{"compound": "hydroxylated monoclinic HfO2(001), with 7.6 bridging OH per nm²", "system": "Cl atom (bonded to Cl) of intact adsorbed Cl2, coverage 0.95 per nm²", "method": "r2SCAN ΔSCF on r2SCAN+rVV10 geometries", "remark": "its lab check passed, but had no case like this; less sure, as electrons probably drifted into a level that the hole pulls down", "Cl 2p3/2 core-level binding energy (CLBE, from the surface's pre-adsorption vacuum level, aligned to one measured peak) [eV]": 204.63}